Crystal  Symmetry  Theory  Remark  net magnetization [μB per atom]
Rb$_4$As$_2$S$_5$  Cc, monoclinic  r²SCANh  -  0.00
Hg5O4Cl2  Ibam  r²SCAN+rVV10  -  0.00
barium beryllium nitride (BaBe$_2$N$_2$)  I4/mcm, tetragonal  r2SCAN  -  0.00
Ba$_2$Pb intermetallic  Pnma, orthorhombic  r2SCAN  -  0.00
dicobalt diphosphate  C2/m, monoclinic  r²SCAN+U+rVV10  -  0.00
europium iridium germanide (EuIr$_2$Ge$_2$)  I4/mmm, tetragonal  r2SCAN  the magnetic order is undecided  1.38
InGeTe3  R-3  r²SCAN+rVV10  -  0.00
barium phosphide (Ba$_3$P$_{14}$)  P2$_1$/c, monoclinic  r²SCAN+rVV10  -  0.00
zirconium tantalum phosphide (ZrTaP)  Pnma, orthorhombic  r²SCAN+rVV10  -  0.00
NiCrTiS4  Cm  r2SCAN  the magnetic order is undecided  0.00
ZnSrAsF  P4/nmm, tetragonal  r2SCAN  -  0.00
wurtzite indium mononitride  -  r²SCANh  -  0.00